Simulation summary

- amorphous In-Ga-Zn oxide (In:Ga:Zn = 2:3:1), O atom (bonded to 2 Ga and 1 Zn; 1.67 Å from the defect) at interstitial H (charge +1; as a hydroxyl; nearest metals Ga at 2.4 Å, Ga at 2.5 Å, Ga at 2.6 Å, In at 2.8 Å and Zn at 2.8 Å): HSE06 on r2SCAN geometries (remark: such values missed their lab check; a learned potential made the glass) quadrupole coupling C_Q of ¹⁷O -4.92 MHz